Computed values

With DD-r2SCANH with spin-orbit coupling, we obtain for ordered Mg0.4Hg0.2Zn0.4Se in C2 a theoretical band-gap energy of 2.63 eV.
Calculations on La7LuTa8O8N16 in Cm (no spin) with hybrid DFT (HSE06) yield a theoretical band-gap energy of 2.11 eV.